DFT results

MoS6W3 (No. 6) by SevenNet-l3i5 (machine-learned potential) -> bulk elastic modulus 96 GPa
CoSi2Ta2 (No. 71) by PET-OMat-S (machine-learned potential) -> bulk elastic modulus 220 GPa
La2O5Sr2 (No. 64) by PBEsol -> bulk elastic modulus 111 GPa
CoAl5 (P-3m1) by MACE-MPA-0 (machine-learned potential) -> bulk elastic modulus 91 GPa
MgRhY (No. 62) by PBEsol -> bulk elastic modulus 88 GPa
CuHfMgNi (No. 216) by PBEsol -> bulk elastic modulus 127 GPa
CdMgSe3Zn (No. 186) by PBEsol -> bulk elastic modulus 53 GPa
Sb3Y2Zr (No. 139) by MACE-MPA-0 (machine-learned potential) -> bulk elastic modulus 66 GPa
Mg2Rh3Si (No. 65) by PBEsol -> bulk elastic modulus 161 GPa
NbO4Rh (No. 13) by PBEsol -> bulk elastic modulus 227 GPa
In3GaScAlP6 (C2) by PET-OMAD-S (machine-learned potential) -> bulk elastic modulus 70 GPa
CoGeLa2Si (No. 8) by PET-OMat-S (machine-learned potential) -> bulk elastic modulus 73 GPa
Ba4AgZn (P4/mmm) by PET-MAD-S 1.6 (machine-learned potential) -> bulk elastic modulus 16 GPa
CdHg4S2Se4Zn (No. 8) by Stillinger-Weber (force field) -> bulk elastic modulus 60 GPa
Ge3RhSr (No. 107) by PET-OMat-S (machine-learned potential) -> bulk elastic modulus 78 GPa
C3LaSe3Y5 (No. 8) by PBEsol -> bulk elastic modulus 100 GPa